Simulation summary

A neutral P vacancy (site 3 of 4) in Al2PAs (P1) (32-atom cell) was studied in AM05 (remark: doubtful: the moment doesn't fit the electron count, so bands are partly filled on this k-mesh), where its computed largest E<sub>g</sub> near the Fermi energy equals 0.268 eV and its computed gap between the highest occupied and lowest unoccupied levels equals 0.000 eV.
Na<sub>6</sub>AsPS<sub>8</sub> (Pm) was studied in LDA (remark: doubtful: it includes the strain energy of another functional's geometry), where its E<sub>mix</sub> (ref. Na<sub>3</sub>AsS<sub>4</sub> and Na<sub>3</sub>PS<sub>4</sub>, both Pmn21) equals 0.200 meV atom⁻¹.
A neutral Ta vacancy in TaSi3C4 (Amm2) (32-atom cell, from the pure elements) was studied in r2SCAN, where its E<sub>f</sub> equals 2.19 eV.
Within HSE06, I on the Te site in CuGa<sub>2</sub>Te<sub>4</sub> (P-42m) (1 out of 16) (remark: doubtful: it includes the strain energy of another functional's geometry) is found to have a ΔE<sub>sub</sub> of -0.53 eV.
a RbCaBrI<sub>2</sub>(010) slab (P2<sub>1</sub>/m) (6.9 Å thick film) was studied in GAM (remark: doubtful: it includes the strain energy of another functional's geometry), where its specific surface energy equals 0.20 J m-2.
Within r2SCAN+D3(BJ), TiTe2 (P63mc) (remark: doubtful) is found to have a DOS near E<sub>F</sub> (about ±0.4 eV) of 0.430 states/eV per atom.
Ti<sub>2</sub>Pt<sub>3</sub>Pd<sub>3</sub> (P6<sub>3</sub>/mmc) was studied in HSE12s, where its DOS near E<sub>F</sub> (about ±0.4 eV) equals 0.194 states/eV per atom.
Sn substituting for In (10-fold site) in RhIn5 (I4/mcm) (1 in 20) was studied in r2SCAN (remark: doubtful), where its DOS near E<sub>F</sub> (about ±0.4 eV) equals 0.375 states/eV per atom.